| Formula | System | Theory | Remark | Result |
|---|---|---|---|---|
| attack of acetic acid on the Si-N bond of the silicon nitride model cluster Si(OH)₃-N(SiH₃)₂ in aqueous solution, cleaving that bond | associative attack at 1 molar etchant, with 3 more water molecules included explicitly | ωB97M-V/SMD//B3LYP-D4 | this method missed its lab check; the change with temperature is unreliable; ωB97M-V's Si-N barriers are far below those from measured etch rates | Gibbs energy barrier at 80 °C (largest rise from the reactants or any minimum reached first) 91.7 kJ/mol; log10 of the Eyring rate per bond in s⁻¹ (80 °C, 1 mol/L of etchant) -0.7 |
| the aqueous oxidation of the Si-H bond of Si(SiH3)(OH)2-H (a cluster model of silicon) by H2O2 with NH3 | 3 further explicit waters, etchant at 1 mol/L, its parts already together, multistep oxidation | ωB97M-V/SMD//B3LYP-D4 | this method missed its lab check; the change with temperature is unreliable | Gibbs energy barrier at 80 °C (largest rise from the reactants or any minimum reached first) 87.5 kJ/mol; log10 of the Eyring rate per bond in s⁻¹ (80 °C, 1 mol/L of preassociated etchant) -0.1 |
| Ge-Ge bond cleavage in Ge(GeH₃)₂F-GeH₃ (a cluster model of germanium) by OH⁻ in aqueous solution | associative attack at 1 molar etchant, with 3 more water molecules included explicitly | ωB97M-V/SMD//B3LYP-D4 | this method missed its lab check; the change with temperature is unreliable; ωB97M-V's barriers for Ge and SiGe are far above those from measured etch rates | Gibbs energy barrier at 80 °C (largest rise from the reactants or any minimum reached first) 95.0 kJ/mol; log10 of the Eyring rate per bond in s⁻¹ (80 °C, 1 mol/L of etchant) -1.2 |
| Si-Si bond of the SiGe cluster model SiF₃-Si(SiH₃)₂GeH₃ undergoing oxidation by HO₂⁻ in aqueous solution | stepwise oxidative pathway, 1 M etchant, 3 added explicit waters | ωB97M-V/SMD//B3LYP-D4 | this method missed its lab check; the change with temperature is unreliable | Gibbs energy barrier at 80 °C (largest rise from the reactants or any minimum reached first) 37.4 kJ/mol; log10 of the Eyring rate per bond in s⁻¹ (80 °C, 1 mol/L of etchant) 7.3 |
| the aqueous oxidation of the Si-Ge bond of Si(GeH3)(SiH3)(OH)-GeH3 (a cluster model of SiGe) by H2O2 | 3 further explicit waters, etchant at 1 mol/L, multistep oxidation | ωB97M-V/SMD//B3LYP-D4 | this method missed its lab check; the change with temperature is unreliable; ωB97M-V's barriers for Ge and SiGe are far above those from measured etch rates | Gibbs energy barrier at 80 °C (largest rise from the reactants or any minimum reached first) 107.0 kJ/mol; log10 of the Eyring rate per bond in s⁻¹ (80 °C, 1 mol/L of etchant) -3.0 |
| aqueous cleavage of the Ga-O bond of Ga(OH)2(H2O)-OIn(OH)2(H2O) (a cluster model of an oxide of In, Ga, Zn or Sn, such as IGZO or ITO) by H2O2 (keeping its O-O bond) | plus 3 explicit H2O, etchant conc. 1 M, route beginning with attachment of the incoming group to the metal | ωB97M-V/SMD//B3LYP-D4 | this method missed its lab check; the change with temperature is unreliable; the metal has fewer neighbors than in many solids, so may react far more easily than its film; the metal may hold too few waters; ωB97M-V's barriers on metals are below measured ones; forms with a further bridge, which can be much lower, were left out | Gibbs energy barrier at 80 °C (largest rise from the reactants or any minimum reached first) 39.0 kJ/mol; log10 of the Eyring rate per bond in s⁻¹ (80 °C, 1 mol/L of etchant) 7.1 |
| Si–N bond cleavage by F⁻ in the silicon nitride cluster model SiF₃-N(SiH₃)₂ in aqueous solution | no additional explicit waters, 1 M etchant, associative pathway | ωB97M-V/SMD//B3LYP-D4 | this method missed its lab check; the change with temperature is unreliable; rough, as its top isn't a saddle; with so few waters the barrier may be far off; ωB97M-V's Si-N barriers are far below those from measured etch rates | Gibbs energy barrier at 80 °C (largest rise from the reactants or any minimum reached first) 163.8 kJ/mol; log10 of the Eyring rate per bond in s⁻¹ (80 °C, 1 mol/L of etchant) -11.4 |
| aqueous oxidation of the Si-As bond of SiH2(OH)-AsH2 (a cluster model of arsenic-doped silicon) by H2O2 with NH3 | 3 more explicit waters, c(etchant) = 1 mol/L, etchant preassembled, oxidation in multiple steps | ωB97M-V/SMD//B3LYP-D4 | this method missed its lab check; the change with temperature is unreliable | Gibbs energy barrier at 80 °C (largest rise from the reactants or any minimum reached first) 68.2 kJ/mol; log10 of the Eyring rate per bond in s⁻¹ (80 °C, 1 mol/L of preassociated etchant) 2.8 |
| Ti-O bond breaking by HF₂⁻(aq) in TiO₂ modeled as a Ti(OH)F₂-OTi(OH)₃ cluster | plus 3 explicit H2O, etchant conc. 1 M, route beginning with attachment of the incoming group to the metal | ωB97M-V/SMD//B3LYP-D4 | this method missed its lab check; the change with temperature is unreliable; the metal has fewer neighbors than in many solids, so may react far more easily than its film; the metal may hold too few waters; ωB97M-V's barriers on metals are below measured ones; forms with a further bridge, which can be much lower, were left out | Gibbs energy barrier at 80 °C (largest rise from the reactants or any minimum reached first) 67.3 kJ/mol; log10 of the Eyring rate per bond in s⁻¹ (80 °C, 1 mol/L of etchant) 2.9 |
| aqueous Si(OH)₂F-OSi(OH)₃ + HF reaction (Si–O cleavage, SiO₂ cluster model) | associative attack at 1 molar etchant, with 6 more water molecules included explicitly | ωB97M-V/SMD//B3LYP-D4 | this method missed its lab check; the change with temperature is unreliable | Gibbs energy barrier at 80 °C (largest rise from the reactants or any minimum reached first) 43.4 kJ/mol; log10 of the Eyring rate per bond in s⁻¹ (80 °C, 1 mol/L of etchant) 6.4 |
| wet-etch step in which aqueous HF₂⁻ and NH₄⁺ together break the Si-Ge bond of the SiGe model Si(OH)₃-GeH₃ | 3 extra explicit H2O, [preassociated etchant] = 1 M, associative mechanism | ωB97M-V/SMD//B3LYP-D4 | this method missed its lab check; the change with temperature is unreliable; ωB97M-V's barriers for Ge and SiGe are far above those from measured etch rates | Gibbs energy barrier at 80 °C (largest rise from the reactants or any minimum reached first) 52.5 kJ/mol; log10 of the Eyring rate per bond in s⁻¹ (80 °C, 1 mol/L of preassociated etchant) 5.1 |
| Si–N bond cleavage by aqueous H₂F₃⁻ in the silicon nitride cluster model Si(NH₂)(OH)₂-NH₂ | associative attack at 1 molar etchant, with 3 more water molecules included explicitly | ωB97M-V/SMD//B3LYP-D4 | this method missed its lab check; the change with temperature is unreliable; ωB97M-V's Si-N barriers are far below those from measured etch rates | Gibbs energy barrier at 80 °C (largest rise from the reactants or any minimum reached first) 34.4 kJ/mol; log10 of the Eyring rate per bond in s⁻¹ (80 °C, 1 mol/L of etchant) 7.8 |